Calculated properties

crystal & space group & system & method & remark & specific surface energy [J/m²] \\
\hline
(110)-oriented MnTc3O8 surface & C222 & - & DFT (r2SCAN) & - & 1.08 \\
(100)-oriented NaLi7I8 surface & Fm-3m & - & DFT (r2SCAN) & - & 0.12 \\
(001)-oriented KNdF4 surface & Pnma & - & DFT (r2SCAN) & - & 0.44 \\
(121)-oriented Pt2In3Al2 surface & Immm & - & DFT (r2SCAN) & - & 0.85 \\
ScPtGa & Pnma & (201) surface & DFT (r2SCAN) & - & 1.48 \\
(11-1)-oriented Be2Sn2As3P surface & C2 & different surface termination & r²SCAN+rVV10 & - & 1.02 \\
(110)-oriented Mo2MnB4 surface & Immm & - & DFT (r2SCAN) & - & 2.23 \\
(111)-oriented CsLi2As surface & I41/amd & - & DFT (r2SCAN) & - & 0.25 \\
(001)-oriented Rb5Zr4F21 surface & P21 & - & r²SCAN+rVV10 & - & 0.35 \\
(0001)-oriented LiCoNi4Ga2 surface & R-3m & - & DFT (PBEsol) & - & 1.62 \\
(11-23)-oriented Zr2Nb4Mn7 surface & R-3m & - & DFT (r2SCAN) & - & 2.19 \\
(210)-oriented NiPd2 surface & Pnma & - & DFT (r2SCAN) & - & 1.54 \\
As4Te4ICl3 & R3m & (0001) surface & r²SCAN+rVV10 & - & 0.20 \\
CoSi & P21/c & (10-3) surface, no spin & DFT (r2SCAN) & - & 2.07 \\
Pr3Lu3CrSbTe & P-62m & (21-30) surface & DFT (r2SCAN) & - & 0.93 \\
(01-18)-oriented SrNi4O8 surface & R-3m & - & DFT (r2SCAN) & - & 0.87 \\
(121)-oriented FeNiSbAs surface & Pmn21 & - & DFT (r2SCAN) & - & 0.85 \\
(111)-oriented HfTcSb surface & F-43m & - & DFT (r2SCAN) & - & 1.21 \\
(023)-oriented BeGeO3 surface & Cmcm & - & DFT (r2SCAN) & - & 0.45 \\
AsF5 (arsenic pentafluoride) & I4/m & (100) slab & r²SCAN+rVV10 & - & 0.14 \\
KFeO2 (potassium ferrite) & Pna21 & (110) slab & r²SCAN+U & - & 0.89 \\
LiBiSe2 & R-3m & (0001) surface & r²SCAN+rVV10 & may be polar & 0.84 \\
Ba4Ti3TaO12 & P4/mmm & (001) surface & DFT (r2SCAN) & - & 1.19 \\
(0001)-oriented MnCo2Ga5 surface & R-3m & - & DFT (r2SCAN) & - & 1.47 \\